| compound | case | functional | remark | min. recoil energy required for ejection [eV] | threshold recoil energy divided by the unrelaxed removal energy |
|---|---|---|---|---|---|
| (100) germanium substrate, originally bare with buckled dimers in a p(2×2) pattern, that has taken up 4.7 × 10¹⁴ HCl/cm² | recoil ejection of Cl from the surface, outward normal impulse on an outermost chlorine atom bound to 1 surface germanium atom, 1.28 nm² simulation cell at 0 K | r2SCAN molecular dynamics | this method missed its lab check on differences between elements' cohesive energies | 4.06 | 1.10 |
| GaN(0001) with 0.75 ML OH and 0.25 ML H₂O on top Ga sites | recoil ejection of H2O from the surface, surface-normal impulse toward the vacuum on all of H₂O, linked to the slab by 1 O–Ga bond, its O located 0.52 Å below the uppermost atom, 1.05 nm² cell at 0 K | r2SCAN molecular dynamics | not checked against measurements; may be off, as the trajectory didn't conserve energy well; the threshold for a recoil of one of its atoms alone could be quite different | 2.49 | 0.94 |
| amorphous InGaZnO₄ bearing OH, reconstructed and then loaded with 0.9 HF per square nanometre | recoil ejection of F from the surface, F atom 0.22 Å below the topmost atom, with 1 F-Ga bond to the surface, recoil along the outward surface normal, 1.16 nm² cell, 0 K | r2SCAN molecular dynamics | not checked against measurements; the fragment may still share charge with the slab where its flight was stopped; a learned potential made the glass | 5.70 | 0.98 |
| reconstructed a-SiO₂ surface with OH, where Cl has displaced OH at 0.7 per square nanometre | recoil ejection of Cl from the surface, Cl atom 0.81 Å below the topmost atom, with 1 Cl-Si bond to the surface, recoil along the outward surface normal, 1.45 nm² cell, 0 K | r2SCAN molecular dynamics | not checked against measurements; a learned potential made the glass | 6.20 | 1.23 |
| reconstructed variant of OH-bearing amorphous Al₂O₃ | recoil ejection of Al from the surface, primary knock-on atom Al, 3.04 Å deeper than the outermost atom, 4 Al–O bonds to the slab, directed along the normal toward vacuum, 1.11 nm² cell, 0 K | r2SCAN molecular dynamics | not checked against measurements; it probably comes clear as an ion, and the cost of making it neutral is counted; a learned potential made the glass | 20.2 | 1.20 |
| amorphous HfO2 with 6.7 OH per nm², then modified (added HCl: 0.8 per nm²) | recoil ejection of H2O from the surface, surface-normal impulse toward the vacuum on all of H₂O, linked to the slab by 1 O–Hf bond, its O located 0.73 Å below the uppermost atom, 1.19 nm² cell at 0 K | r2SCAN molecular dynamics | not checked against measurements; may be off, as the trajectory didn't conserve energy well; a learned potential made the glass; the threshold for a recoil of one of its atoms alone could be quite different | 1.88 | 0.84 |